We ran DFT (r2SCAN) on Mg2ZrO4 in C2/m and found that its energy of formation is -3.23 eV per atom.

When BiScS3 in R3c is calculated with r2SCAN+rVV10, the energy of formation is -1.30 eV per atom.

We ran r2SCAN+rVV10 on Cu2CdSiTe2S2 in Fmm2 and found that its lattice thermal conductivity in its best direction at 300 K by the Boltzmann equation in r2SCAN is 2.61 W/(m K).

We ran DFT (r2SCAN) on InGaTe in P3m1 and found that its energy of formation is -0.19 eV per atom.

When ilmenite-type MnSnO3 in R-3 (temperature: 300) is calculated with hybrid DFT (HSE06) (remark: without scattering by spins), the lattice thermal conductivity in its best direction at 300 K by the Boltzmann equation in HSE06 is 8.76 W/(m K), the mean lattice thermal conductivity with one isotope of each element at 300 K by the Boltzmann equation in HSE06 is 8.11 W/(m K), the lattice thermal conductivity along a at 300 K by the Boltzmann equation in HSE06 is 8.76 W/(m K), the lattice thermal conductivity along b at 300 K by the Boltzmann equation in HSE06 is 8.76 W/(m K) and the lattice thermal conductivity along c at 300 K by the Boltzmann equation in HSE06 is 6.61 W/(m K).

When the Ba2Cu2S3 (1 0 -1) surface in C2/m is calculated with DFT (r2SCAN), the surface energy is 0.42 J/m².

We ran r2SCAN+rVV10 on BiSb2S3 in P-3m1 and found that its volume is 26.4 Å³ per atom.

We ran hybrid DFT (HSE06) on Cu2HgSnSe3S in Cm (temperature: 300) (remark: k-mesh untested) and found that its lattice thermal conductivity in its best direction at 300 K by the Boltzmann equation in HSE06 is 2.30 W/(m K), its mean lattice thermal conductivity with one isotope of each element at 300 K by the Boltzmann equation in HSE06 is 2.12 W/(m K), its lattice thermal conductivity along a at 300 K by the Boltzmann equation in HSE06 is 2.12 W/(m K), its lattice thermal conductivity along b at 300 K by the Boltzmann equation in HSE06 is 2.30 W/(m K) and its lattice thermal conductivity along c at 300 K by the Boltzmann equation in HSE06 is 1.90 W/(m K).